First-principles data

When gaseous MoO2Cl2(OH2) (name: aquadichlorodioxomolybdenum) is calculated with ωB97M-V without VV10//ωB97X-D3(BJ) (remark: not checked against measurements), the mean static electronic polarizability is 12.0 Å³.
We ran ωB97M-V without VV10//ωB97X-D3(BJ) on gaseous MgHEt (name: ethylhydridomagnesium) (remark: not checked against measurements) and found that its mean static electronic polarizability is 8.62 Å³.